Q: What does optB88-vdW//rev-vdW-DF2 give for SiI adsorbed on Si-terminated tetragonal MoSi2(112) (remark: the same calculation in rev-vdW-DF2 missed its lab check; the surface itself rearranges; some starts fell apart, so it may be short-lived)?
A: The formation energy (against SiH4(g), HI(g) and H2(g)) is -1.10 eV.

Q: What does optB88-vdW//rev-vdW-DF2 give for Ru(CO)3 on O-precovered Ru(0001) (12.6 O/nm²) (periodic surface cell of 1.59 square nanometres) (remark: the same calculation in rev-vdW-DF2 missed its lab check on clean surfaces)?
A: The formation energy (against Ru(s), CH4(g), H2O(g) and H2(g)) is 4.89 eV.

Task: estimate the DD-PBE0 result for interstitial O in non-crystalline In-Ga oxide of metal ratio In:Ga = 1:5 (at a site where it rests at charge 0 as a peroxide ion, with O bonded to Ga at 1.95 Å, Ga at 1.98 Å, and O bonded to Ga at 1.92 Å, In at 2.58 Å, Fermi level at the conduction band minimum, against ½O2) (remark: a learned potential made the glass; not checked against measurements, and a related check on crystals missed; one site in one model).
Answer: formation energy (charge 0) 1.18 eV and formation energy (charge -2) -2.94 eV

Q: What does DD-PBE0 give for a-In2O3 + 1 H2O (incorporated molecularly or as 2 OH) (at a site beside a void where it rests at charge 0 as two hydroxyls, with O bonded to In at 2.18 Å, In at 2.22 Å, In at 2.27 Å, and O bonded to In at 2.19 Å, In at 2.20 Å, In at 2.35 Å, Fermi level at the conduction band minimum, against water vapour) (remark: a learned potential made the glass; not checked against measurements, and a related check on crystals missed; without dispersion; one site in one model)?
A: The formation energy (charge 0) is -0.70 eV.

Task: estimate the HSE06 (relaxed in HSE06) result for fluorine incorporated in place of oxygen in an amorphous oxide of In, Ga and Zn in the atomic ratio 1:2:1 (E_F = E_C, μ = ½E(F2) and ½E(O2), site with original d(O–Ga) = 1.85 Å, d(O–Zn) = 1.94 Å, d(O–In) = 2.27 Å) (remark: a learned potential made the glass; not checked against measurements; one site in one model).
Answer: formation energy (charge +1) -0.92 eV and formation energy (charge -1) 0.32 eV

Task: estimate the optB88-vdW//rev-vdW-DF2 result for CHCHCCH* on Al-terminated θ-CuAl2(001) (remark: the same calculation in rev-vdW-DF2 missed its lab check).
Answer: formation energy (against CH4(g) and H2(g)) 4.63 eV

Q: What does HSE give for a Si vacancy near the interface of SiO2 on the polar faces of 4H-SiC (model 4) (3.8 Å into the 4H-SiC from interface 2, the C face, (000-1), of 4H-SiC against SiO2, at a site bonded to 4 C, Fermi level at the VBM of 4H-SiC, against Si) (remark: one site in one model; not checked against measurements)?
A: The formation energy (charge -1) is 9.50 eV, the formation energy (charge -2) is 11.84 eV, the formation energy (charge -3) is 14.62 eV and the formation energy (charge -4) is 17.89 eV.

Q: What does DD-PBE0 give for interstitial O in non-crystalline Ga-Zn oxide of metal ratio Ga:Zn = 2:1 (at a site where it rests at charge 0 as a peroxide ion, with O bonded to Ga at 1.94 Å, Ga at 1.96 Å, and O bonded to Ga at 1.89 Å, Zn at 2.33 Å, Fermi level at the conduction band minimum, against ½O2) (remark: a learned potential made the glass; not checked against measurements, and a related check on crystals missed; a single hole may be bound too weakly; one site in one model)?
A: The formation energy (charge -1) is -1.32 eV.

Q: What does r²SCAN give for oxygen interstitial close to the amorphous Al2O3/amorphous InGaZn4O7 interface (5.4 Å from interface 2 in a-Al2O3, bonded to 1 O for q = +2 and to 4 Al for q = -2, E_F at the VBM of a-InGaZn4O7, relative to O2 molecules) (remark: one site in one model; not checked against measurements)?
A: The formation energy (charge +1) is 0.81 eV.

Q: What does RPBE//rev-vdW-DF2 give for Mo/N-terminated β-Mo2N(001) with adsorbed Mo(OH)Cl (remark: the same calculation in rev-vdW-DF2 missed its lab check)?
A: The formation energy (against Mo(s), HCl(g), H2O(g) and H2(g)) is -1.20 eV.

Task: estimate the DD-PBE0 result for self-trapped holes (a peroxide at charge +2) in amorphous Ga2O3 (on atoms within a few Å of an O site at the top of the valence band, originally bonded to Ga at 1.87 Å, Ga at 1.98 Å, Ga at 2.07 Å, Fermi level at the conduction band minimum, against the perfect film) (remark: a learned potential made the glass; not checked against measurements, and a related check on crystals missed; a single hole may be bound too weakly; one site in one model).
Answer: formation energy (charge +1) 2.94 eV

Task: estimate the DD-PBE0 result for N on O's site in amorphous In-Ga-Zn oxide (In:Ga:Zn = 4:2:3) (at an O site originally bonded to Ga at 1.85 Å, In at 2.09 Å, In at 2.14 Å, Fermi level at the conduction band minimum, against ½N2 and ½O2) (remark: a learned potential made the glass; not checked against measurements, and a related check on crystals missed; a single hole may be bound too weakly; one site in one model).
Answer: formation energy (charge 0) 4.62 eV

Q: What does r2SCAN+rVV10//rev-vdW-DF2 give for CNH adsorbed on CoAl(110) exposing both Al and Co atoms (remark: the same calculation in rev-vdW-DF2 missed its lab check; the slab's lower magnetic state isn't used)?
A: The formation energy (against CH4(g), NH3(g) and H2(g)) is 1.42 eV.

Task: estimate the HISS result for self-trapped holes (a peroxide at charge +2) in amorphous In-Ga-Zn oxide (In:Ga:Zn = 3:1:2) (on atoms within a few Å of an O site at the top of the valence band, originally bonded to Zn at 1.93 Å, Zn at 1.95 Å, Zn at 2.12 Å, In at 2.22 Å, Fermi level at the conduction band minimum, against the perfect film) (remark: a learned potential made the glass; not checked against measurements, and a related check on crystals missed; a single hole may be bound too weakly; one site in one model).
Answer: formation energy (charge +1) 1.73 eV

Task: estimate the rev-vdW-DF2 result for C2 adsorbed on Si-terminated PtSi(011) (axes b < a < c) (remark: this method missed its lab check).
Answer: formation energy (against CH4(g) and H2(g)) 5.06 eV

Task: estimate the rev-vdW-DF2 result for SiHCH3 adsorbed on the (111) facet of CoSi2 with Si as the terminating layer (remark: this method missed its lab check).
Answer: formation energy (against CH4(g), SiH4(g) and H2(g)) -0.66 eV

Q: What does RPBE//rev-vdW-DF2 give for CH3N adsorbed on Si-terminated IrSi(011) (axes b < a < c) (remark: the same calculation in rev-vdW-DF2 missed its lab check)?
A: The formation energy (against CH4(g), NH3(g) and H2(g)) is 2.06 eV.

Q: What does rev-vdW-DF2 give for IrCl on I-precovered Ir(111) (5.8 I/nm²) (periodic surface cell of 1.03 square nanometres) (remark: this method missed its lab check on clean surfaces)?
A: The formation energy (against Ir(s), HCl(g) and H2(g)) is 0.30 eV and the change in adsorption energy from the clean surface (positive if weaker) is 0.28 eV.

Task: estimate the HISS result for an interfacial O vacancy in the SiO2/Si(001) model 3 (depth 2.7 Å in a-SiO2 from interface 1, site with 2 Si bonds, Fermi level at the Si valence-band maximum, referenced to O2 molecules) (remark: one site in one model; not checked against measurements).
Answer: formation energy (charge +1) 9.05 eV and formation energy (charge 0) 5.89 eV

Task: estimate the rev-vdW-DF2 result for atomic H adsorbed on Mo(110) precovered with 1.1 PhEt per nm² (1.75 nm² cell, PhEt: ethylbenzene) (remark: this method missed its lab check on clean surfaces).
Answer: formation energy (against H2(g)) -0.70 eV

Task: estimate the r2SCAN+rVV10//rev-vdW-DF2 result for SiClF2 adsorbed on Si-terminated MnP-type RhSi(011) (axes b < a < c) (remark: the same calculation in rev-vdW-DF2 missed its lab check; some starts fell apart, so it may be short-lived).
Answer: formation energy (against HF(g), SiH4(g), HCl(g) and H2(g)) -4.81 eV

Q: What does HISS give for hydrogen interstitial (H_i) in a-In-Ga-Zn-O with In:Ga:Zn = 1:4:1 (site mean, E_F set to the CBM, μ = ½E(H2)) (remark: a learned potential made the glass; not checked against measurements)?
A: The formation energy (charge +1) is 0.04 eV and the formation energy (charge -1, counting only the hydride at -1) is 0.47 eV.

Task: estimate the RPBE//rev-vdW-DF2 result for Ti(CH3C(CH2)CH3)(N(CH3)2)2Cl adsorbed on Al-terminated γ-TiAl(110) (remark: the same calculation in rev-vdW-DF2 missed its lab check; some starts fell apart, so it may be short-lived).
Answer: formation energy (against Ti(s), CH4(g), NH3(g), HCl(g) and H2(g)) 6.60 eV

Q: What does HSE give for N occupying the oxygen site in underdense a-InGaZnO4 (ρ = 5.24 g cm⁻³) (site-averaged, E_F at the CBM, relative to ½N2 and ½O2) (remark: a learned potential made the glass; not checked against measurements, and a related check on crystals missed)?
A: The formation energy (charge +1) is 5.90 eV and the formation energy (charge -1) is 3.77 eV.

Q: What does r²SCAN give for interstitial F in non-crystalline In-Ga oxide of metal ratio In:Ga = 2:1 (fluoride site at q = -1, bond lengths F–Ga 2.05 Å, F–In 2.17 and 2.59 Å, Fermi level at the CBM, relative to ½F2) (remark: a learned potential made the glass; not checked against measurements; one site in one model)?
A: The formation energy (charge -1) is -2.69 eV.

Task: estimate the RPBE//rev-vdW-DF2 result for CH3CH(CH2)NC(CH2)NC(CH3)CH3 adsorbed on NiSi(111) exposing both Ni and Si atoms (remark: the same calculation in rev-vdW-DF2 missed its lab check; the surface itself rearranges).
Answer: formation energy (against CH4(g), NH3(g) and H2(g)) 9.31 eV

Q: What does RPBE//rev-vdW-DF2 give for atomic H adsorbed on Rh(111) precovered with 1.9 (Cp) per nm² (1.57 nm² cell) (remark: the same calculation in rev-vdW-DF2 missed its lab check on clean surfaces)?
A: The formation energy (against H2(g)) is -0.34 eV.

Task: estimate the r²SCAN result for interstitial O in non-crystalline In-Zn oxide of metal ratio In:Zn = 1:3 (at a site where it rests at charge 0 as a peroxide ion, with O bonded to Zn at 1.95 Å, In at 2.21 Å, and O bonded to Zn at 1.95 Å, Zn at 2.06 Å, Fermi level at the conduction band minimum, against ½O2) (remark: a learned potential made the glass; not checked against measurements, and a related check on crystals missed; a single hole may be bound too weakly; one site in one model; includes a lasting rearrangement of the glass).
Answer: formation energy (charge -1) 0.67 eV

Task: estimate the optB88-vdW//rev-vdW-DF2 result for SiF3 adsorbed on Ti5Si3(0001) exposing both Si and Ti atoms (remark: the same calculation in rev-vdW-DF2 missed its lab check; the program warned about an electronic state).
Answer: formation energy (against HF(g), SiH4(g) and H2(g)) -5.64 eV

Task: estimate the r²SCAN result for interstitial O near the interface of amorphous HfO2 on amorphous SiO2 (2.2 Å into the amorphous SiO2 from interface 2, bonded to 1 O + 1 Si at charge 0, bonded to 1 Hf + 1 Si at charge -2, Fermi level at the VBM of amorphous HfO2, against O2 molecules) (remark: one site in one model; includes a wider rearrangement of the stack; the defect moves or rebonds away from this site; not converged with the cell's size; not checked against measurements).
Answer: formation energy (charge -1) 1.67 eV

Task: estimate the optB88-vdW//rev-vdW-DF2 result for CH2C(O)N adsorbed on Cu(111) (remark: the same calculation in rev-vdW-DF2 missed its lab check).
Answer: formation energy (against CH4(g), NH3(g), H2O(g) and H2(g)) 4.12 eV

Task: estimate the HSE result for interstitial F in non-crystalline In-Zn oxide of metal ratio In:Zn = 2:1 (site mean, E_F set to the CBM, μ = ½E(F2)) (remark: a learned potential made the glass; not checked against measurements).
Answer: formation energy (charge -1) -2.80 eV